Calculated properties

formula, space group, system, functional, remark, result
"substrate-free HfO2 film 8 cation layers thick, cut parallel to the (-101) plane of the monoclinic P21/c crystal", -, "35 Å² surface cell, 2 H2O added to each of the top and bottom faces", r²SCAN on r²SCAN+rVV10 geometries, not checked against measurements; sensitive to the arrangement of H, absolute vacuum-level difference between the two surfaces 0.00 eV
cubic diamond (C), -, "interstitial vanadium diffusion, path: the lowest for long-range travel, charge 0", DFT (r2SCAN), -, E_m 2.11 eV
an O vacancy near the interface of La-doped HfO2/SiO2 on Si(001), -, "1.8 Å into the amorphous HfO2 from interface 2, the first interface of SiO2 with HfO2, total charge +1, reaction: H in the O vacancy → the vacancy + H on a nearby anion", DFT (r2SCAN), one path at one site in one model; not checked against measurements, activation energy of the forward reaction 3.15 eV
cubic Cu, "Fm-3m, #225", "(111) cleavage through a layer of substitutional Ir on Cu sites, 4.52 Ir atoms/nm² (1 per 4 primitive surface cells), charge-neutral supercell, cleaved between atomic layers 2.06 Å apart", r²SCAN+rVV10 on r²SCAN geometries, the same calculation in r2SCAN missed its lab check, "change in relaxed cleavage energy per iridium atom (energy of segregation from the crystal to the cleaved surface, negative means embrittlement) 0.33 eV; relative change in relaxed work of separation with respect to the pure crystal 6.4 %"
β-Ga2O3, -, "nitrogen at an interstitial site, charge 0, spin 1/2, about C1 symmetry, nucleus: O with 3 Ga at 1.83 to 1.95 Å, 2.74 Å from the atom with the most spin", r²SCAN on HSE06 geometries, -, ¹⁷O NQCC 6.49 MHz; atomic spin population (Voronoi partitioning) 0.014 electrons
cubic TiN, "Fm-3m, #225", "vacancy-mediated migration of silicon, N-site substitutional–vacancy pair, vacancy also on the N site", RPBE on r²SCAN geometries, the same calculation in r2SCAN missed its lab check, activation energy for diffusion with a frozen-in vacancy concentration 2.33 eV
amorphous oxide with a metal composition of In:Ga:Zn = 2:1:1, -, "O atom (bonded to 2 In and 1 Ga at 1.82 to 2.17 Å) (the lower in coupling of 2 such), defect-free quenched configuration #5", HSE06 on r²SCAN geometries, such values missed their lab check; a learned potential made the glass, ¹⁷O quadrupolar coupling constant C_Q 4.92 MHz
amorphous InGaZnO4 generated with a cooling rate of 270 K/ps, -, "In atom (bonded to 5 O; to 6 O without the defect; 3.49 Å from the defect) at an O vacancy holding one H (charge +1; as H on metal; the missing O was bonded to 1 In and 3 Zn; nearest metals Zn at 1.9 Å, Zn at 2.3 Å, In at 2.6 Å, Zn at 2.9 Å and Ga at 3.2 Å)", DFT (r2SCAN), "such values missed their lab check, which had only other elements; a learned potential made the glass; includes a lasting rearrangement of the glass", QCC C_Q for In-115 353 MHz; asymmetry parameter of the nuclear quadrupole interaction 0.54
β-SiC, -, "Sn_i diffusion, path: the lowest for long-range travel, charge +4", DFT (PBEsol), a rival form or path lies close; not checked against measurements, "ΔP_min, lowest principal value of the transition-state elastic dipole tensor less the orientational average of the ground-state one (P > 0 for expansion) -8.2 eV; intermediate principal component of the activation elastic dipole, saddle point minus orientation-averaged ground state (positive if it expands the crystal) -3.7 eV; ΔP_max, largest principal elastic dipole of the transition state after subtracting the orientation-averaged ground-state dipole (positive for dilatation of the crystal) 19.6 eV"
diamond cubic Si, "Fd-3m, #227", "pair made of sodium at an interstitial site and substitutional boron, charge 0, C3v symmetry, local vibrational mode: the 2nd highest of 2, 2-fold degenerate", DFT (r2SCAN), "less sure, as it changed much in a smaller cell", "kinetic energy distribution (KED) fraction for the B atom in the defect 0.15; maximum kinetic energy distribution (KED) fraction among the 3 silicon atoms 2.48 Å from the defect's sodium 0.14; 2nd highest kinetic energy distribution (KED) fraction among the 3 silicon atoms 2.48 Å from the defect's sodium 0.13; 3rd highest kinetic energy distribution (KED) fraction among the 3 silicon atoms 2.48 Å from the defect's sodium 0.12; squared amplitude of the normalized mass-weighted eigenvector on a nearby Si atom (larger value of 2 such atoms) 0.06; modal KE fraction (nearby Si, lower value of 2) 0.05"
the aqueous cleavage of the P-O bond of PH(O)(OCH2CH3)-OCH2CH3 by OH⁻, -, "3 further explicit waters, etchant at 1 mol/L, associative path", PBE0-D3(BJ)/SMD//B3LYP-D4, this method missed its lab check, "Gibbs free energy of the reactant complex relative to the separated reactants at 25 °C 30.5 kJ/mol; Gibbs free energy change at 25 °C from the separated reactants to transition state 1 (P-O bond-forming step) 70.9 kJ/mol; Gibbs free energy of the intermediate (adduct) relative to the separated reactants at 25 °C 45.5 kJ/mol; Gibbs free energy of TS2 (P–O bond cleavage with 2 H transfers) relative to the separated reactants at 25 °C 53.7 kJ/mol; relative free energy of the product complex (PC) at 25 °C, with the sum of the isolated reactants set to zero -66.7 kJ/mol"
Si(001)-(2×1):H, -, "reaction Cl(g) + H* → HCl(g) (abstraction by a radical) at a surface Ge atom next to Ge, 2.36 nm² simulation cell", HSE06-D3(BJ)//r²SCAN+rVV10 with a ωB97M-V cluster correction, not checked against measurements, "E_rxn (separated products vs. separated reactants) -1.35 eV; ΔE_rxn from the separated reactants to the adsorbed products, prior to desorption -1.54 eV; E_des of the gaseous product 0.19 eV"
one Sn atom on substrate-free monolayer 1H-TaS2 with an isolated O_S point defect in the top S sublayer, -, transition-state structure for through-plane migration across the sheet, rev-vdW-DF2, -, "signed height from the midplane of the layer, positive above -1.28 angstrom; electrons lost by Sn according to Bader charge analysis 0.87 e; site-projected moment of Sn (Hirshfeld scheme) 0.00 μB; total magnetic moment 0 μB; nearest-neighbor Sn–S distance 2.32 angstrom; nearest-neighbor Sn–Ta distance 2.63 angstrom"
SiH4 on am-Ta2O5 with a surface OH concentration of 4.7×10¹⁴ cm⁻², -, 0.79 intact molecules per nm², r²SCAN+rVV10, "one small patch, and a learned potential made the glass; the surface is metastable, as it has a lower form", d_min(H_ads-Ta_surf) 2.60 angstrom; largest Δd(Si-H) on adsorption 0.013 angstrom
methyl-terminated OSG (SiCOH) with Me/Si ≈ 0.67 (Si27C18O45H54 cell), -, "reaction Si-O + NH3 → Si-NH2 + H-O of one molecule with one Si-O bond, for one representative 1.61 Å Si–O bond, attacked Si coordinated by 4 O, leaving O by 2 Si, Si–O–Si angle 145°", PBE0-D3(BJ) on r²SCAN+rVV10 geometries, the same calculation in r2SCAN+rVV10 missed its lab check on reaction energies; the glass is a bond-switching model, overall reaction energy from the free gas molecule and guest-free glass to the product (negative if downhill) 0.65 eV
Mo at the (11-23)[1-100] symmetric tilt grain boundary in hcp Ru, -, "replacing Ru, 3.63 solute atoms per nm²", DFT (r2SCAN), -, nearest-neighbor Mo-Ru distance (shortest) 2.64 angstrom; molybdenum solute charge by Bader partitioning 0.82 e; expansion normal to the boundary relative to the clean boundary 0.04 angstrom
vacant Si site on the Si-terminated (021) facet of ZrSi2 in the C49 structure, -, lowest-energy displacement pattern found for the top atoms in the termination's own unit cell, DFT (PBEsol), the same calculation in r2SCAN missed its lab check on pure metals' adatoms; a lower path may exist; uses lower magnetic states in which it wasn't relaxed, "energy barrier to migration at right angles to [100] 2.06 eV; Q_⊥ (E_f + E_m) for diffusion perpendicular to [100], stoichiometric crystal at 300 °C 2.93 eV"
hydroxylated α-Al2O3(0001) surface (15.3 bridging OH nm⁻²), -, "reaction O-AlMe(OiPr)* + H2O → O-Al(OH)(OiPr)* + CH4 (co-reactant's ligand exchange; following O-H* + AlMe2(OiPr) → O-AlMe(OiPr)* + CH4; the grafted Al is bonded to one O and one OH of the surface), 1.37 nm² simulation cell", transition-state theory on RPBE//r²SCAN+rVV10, r2SCAN+rVV10 missed its lab check on barriers, "log10 r (r in s⁻¹ per free site), from the gas phase at 1 Torr and 100 °C -5.8; log10 r (r in s⁻¹ per free site), from the gas phase at 1 Torr and 200 °C -4.3; log10 r (r in s⁻¹ per free site), from the gas phase at 1 Torr and 300 °C -3.2; log10 r (r in s⁻¹ per free site), from the gas phase at 1 Torr and 400 °C -2.5; log10(k/s⁻¹) from the adsorbed state at 100 °C 2.9"
fluorine adatom on a free-standing trigonal-prismatic (2H) MoTe2 monolayer, -, -, rev-vdW-DF2, -, most stable charge state for E_F at midgap -1 e
IrH(PF3)3(ads) → Ir(PF3)3(ads) + H(ads) on IrAl(110) with mixed Al/Ir termination, -, -, r²SCAN+rVV10//rev-vdW-DF2, the same calculation in rev-vdW-DF2 missed its lab check, energy barrier for the surface reaction from the adsorbed initial state 0.04 eV
amorphous In-Ga-Zn oxide (In:Ga:Zn = 1:2:1), -, "O atom (bonded to 2 Ga and 2 Zn; to 1 Ga and 3 Zn without the defect; 3.84 Å from the defect) at interstitial H (charge +1; as a hydroxyl; nearest metals Zn at 2.3 Å, Ga at 2.5 Å, In at 2.7 Å, Zn at 2.8 Å and Ga at 3.0 Å)", DFT (r2SCAN), "such values missed their lab check; a learned potential made the glass; includes a lasting rearrangement of the glass; the sign means little, as η is near 1", ¹⁷O quadrupolar coupling constant C_Q 2.31 MHz; asymmetry parameter of the nuclear quadrupole interaction 0.96
polar orthorhombic (Pca21) ZrO2 with Al on 6.25% of the cation sites and compensating vacancies on 1.56% of the O sites, -, "(111) film at -1% biaxial strain, one quasi-random Zr30Al2O63 cell, lowest unconstrained path found for polarization reversal in 32 formula units", HSE06 on r²SCAN+rVV10 geometries, the polar phase is strongly distorted, theoretical E_gap (at the transition state) 5.05 eV
MoO2F_ads on molybdenum (111), -, -, optB88-vdW//rev-vdW-DF2, the same calculation in rev-vdW-DF2 missed its lab check on binding energies, harmonic Gibbs free energy of adsorption at 10 Pa and 200 °C -5.05 eV; harmonic Gibbs free energy of adsorption at 10 Pa and 300 °C -4.74 eV; harmonic Gibbs free energy of adsorption at 10 Pa and 400 °C -4.44 eV
MoO2Cl2 on unpassivated NiSi(010) in Pnma notation (short axis = b), -, 0.89 intact molecules per nm², r²SCAN+rVV10, "the thin slab distorts; the surface is metastable, as it has a lower form", "Bader charge on the adsorbate (net, positive for electron loss) -2.33 e; work function change upon adsorption 0.19 eV"
amorphous SiO2 surface with an OH density of 4.1 nm⁻², -, "reaction Ru(acac)2(CO)2 → Ru(acac)2(CO)* + CO (Ru(acac)2(CO)2 = bis(acetylacetonato)dicarbonylruthenium) at a full inhibitor layer of (dimethylamino)trimethylsilane (bound by SiMe3(NMe2) + H* → SiC3H9* + C2H7N; 2.8 per nm²), A = 1.45 nm², P = 10 Pa", transition-state theory on optB88-vdW//r²SCAN+rVV10, "not checked against measurements; a higher saddle may lie on the way; from a constrained structure, not a true saddle; one patch of a glass that a learned potential made; the separated products may be too high; the slab has a lower form; with estimated vibrations", "log10 of the net rate per site in s⁻¹ at 150 °C, ignoring competing reactions -28.5; log10 of the net rate per site in s⁻¹ at 250 °C, ignoring competing reactions -23.8; log10 of the net rate per site in s⁻¹ at 350 °C, ignoring competing reactions -20.6"
nitrogen vacancy located in the (11-20) 180° domain wall of wurtzite-structure AlN, -, "armchair-oriented inversion boundary, net defect charge +3 e, 107 Å² of interface per defect", HSE06 on r²SCAN+rVV10 geometries, "not checked against measurements; uncorrected for its images' field, which can attract the wall", energy of attraction between the defect and the domain wall (negative if they repel) 0.288 eV; absolute difference in defect energy between the two domains 0.000 eV
Cu(CF3C(O)CC(CF3)O)(hfac) adsorbed on Al-terminated θ-CuAl2(001), -, hfac: hexafluoroacetylacetonate, optB88-vdW//rev-vdW-DF2, the same calculation in rev-vdW-DF2 missed its lab check, "formation energy relative to Cu(s), H2O(g), CH4(g), HF(g) and H2(g) 14.10 eV"
amorphous In-Zn mixed oxide with a molar In-to-Zn ratio of 1:1, -, "Zn atom (bonded to 4 O; 3.40 Å from the defect) at an O vacancy holding two H (charge +2; as one H on metal and a hydroxyl; the missing O was bonded to 4 In; nearest metals In at 1.9 Å, In at 2.2 Å, In at 2.3 Å, In at 2.3 Å and Zn at 3.5 Å)", LAK on r²SCAN geometries, such values missed their lab check; a learned potential made the glass, ⁶⁷Zn NQCC (C_Q) 22.7 MHz
the reaction AlCl* → Al* + Cl* on Al-terminated RuAl(100), -, -, RPBE//rev-vdW-DF2, -, energy barrier for the surface reaction from the adsorbed initial state 0.22 eV; transition-state energy referenced to the vapour-phase reactant -0.86 eV
sublimation Ga2(NEt2)2(tBu)2Cl2(s) → Ga2(NEt2)2(tBu)2Cl2(g), -, "molecular solid crystallizing in P-1, primitive cell containing 1 formula unit", rev-vdW-DF2, this method missed its lab check on differences between like compounds, ΔE_ZPE (gas minus crystal) -1.7 kJ/mol
4-atom tungsten cluster supported on monolayer PtSe2 in the 1T phase, -, -, r²SCAN+rVV10, "this method missed its lab check; reactions weren't searched for, so a lower one may exist", energy difference E(surface bonds broken) − E(lowest intact form) -8.02 eV
the gas-phase ion-pair formation e⁻ + PH2(OEt) → PH2⁻ + OEt⁺ (rearranged) + e⁻, -, -, ωB97M-V//ωB97X-D3(BJ), not checked against measurements, 0 K thermochemical threshold energy 8.42 eV